Calculated properties

Within DFT (r2SCAN), Ba2O(O2) (space group Pbcn) is found to have a formation enthalpy of -2.28 eV per atom.
Within DFT (r2SCAN), rhombohedral BST50 (space group #160) is found to have a formation enthalpy of -3.43 eV per atom.
Within DFT (r2SCAN), tetragonal ScTi<sub>4</sub>C<sub>5</sub> (space group #87) is found to have a formation enthalpy of -0.83 eV per atom.
Within DFT (r2SCAN), rhombohedral LiHf<sub>3</sub>N<sub>4</sub> (space group #166) is found to have a formation enthalpy of -1.75 eV per atom.
Within r²SCAN+rVV10, tetragonal vanadyl arsenate (space group #85) is found to have a formation enthalpy of -1.91 eV per atom.
Within DFT (r2SCAN), monoclinic Nb<sub>2</sub>Se<sub>3</sub> (space group #11) is found to have a formation enthalpy of -1.00 eV per atom.
WIr8Tl (space group Cmcm) was studied in DFT (r2SCAN), where its formation enthalpy equals -0.10 eV per atom.
Within r²SCAN+rVV10, tetragonal Tl<sub>2</sub>VO<sub>4</sub>(AsO<sub>4</sub>) (space group #119) is found to have a formation enthalpy of -1.46 eV per atom.
Within DFT (r2SCAN), tetragonal Fe<sub>2</sub>Co<sub>3</sub>Pd<sub>5</sub> (space group #123) is found to have a formation enthalpy of -0.08 eV per atom.
Within DFT (r2SCAN), NaHfTa6Bi (space group P4/nmm) is found to have a formation enthalpy of -0.04 eV per atom.
ScAlV2O6 (space group R3) was studied in hybrid DFT (HSE06), where its formation enthalpy equals -3.06 eV per atom.
MoGa31Sn7Sb16AsTe8 (space group Cm) was studied in r²SCAN+rVV10, where its formation enthalpy equals -0.15 eV per atom.
Within DFT (r2SCAN), triclinic V<sub>19</sub>S<sub>36</sub> (space group #1) is found to have a formation enthalpy of -1.06 eV per atom.
orthorhombic Ta<sub>2</sub>WC<sub>3</sub> (space group #71) was studied in DFT (r2SCAN), where its formation enthalpy equals -0.36 eV per atom.
Within r²SCAN+rVV10, Mg3Hg4Te3 (space group P-43n) is found to have a formation enthalpy of -0.40 eV per atom.
Within DFT (r2SCAN), tetragonal CsLaIr<sub>4</sub>Si<sub>4</sub> (space group #129) is found to have a formation enthalpy of -0.82 eV per atom.
cubic Ta<sub>3</sub>CuGe<sub>2</sub>C (space group #227) was studied in DFT (r2SCAN), where its formation enthalpy equals -0.30 eV per atom.
Within r²SCAN+rVV10, monoclinic CsTi<sub>3</sub>Bi<sub>3</sub> (space group #12) is found to have a formation enthalpy of -0.39 eV per atom.
hexagonal NaHf<sub>2</sub>N<sub>3</sub> (space group #194) was studied in DFT (r2SCAN), where its formation enthalpy equals -1.57 eV per atom.
Within HSE06+D3, monoclinic diphosphorus triselenide (space group #14) is found to have a formation enthalpy of -0.06 eV per atom.
orthorhombic RbNb<sub>5</sub>O<sub>13</sub> (space group #57) was studied in DFT (r2SCAN), where its formation enthalpy equals -2.88 eV per atom.
monoclinic GeSi<sub>2</sub>O<sub>6</sub> (space group #5) was studied in hybrid DFT (HSE06), where its formation enthalpy equals -2.50 eV per atom.
trigonal Ir<sub>9</sub>HgSn<sub>8</sub>Sb<sub>2</sub> (space group #164) was studied in DFT (r2SCAN), where its formation enthalpy equals -0.19 eV per atom.
tetragonal Sc<sub>2</sub>CuC<sub>2</sub> (space group #139) was studied in DFT (r2SCAN), where its formation enthalpy equals -0.34 eV per atom.